| Crystal | Space group | Functional | Theoretical Eg^dir [eV] | ρ [g/cc] | E_hull (compound itself excluded from the hull) [meV atom⁻¹] |
|---|---|---|---|---|---|
| Sr6SnO8 | Fm-3m | HSE06 hybrid DFT | 4.07 | 4.95 | 16 |